Calculated properties

GeSi2 (Cm), +1.6% [010] uniaxial strain by PET-OMat-S (machine-learned potential) → volume 23 Å³/atom
Hf4C3N (Pm-3m) by r2SCAN → volume 12 Å³/atom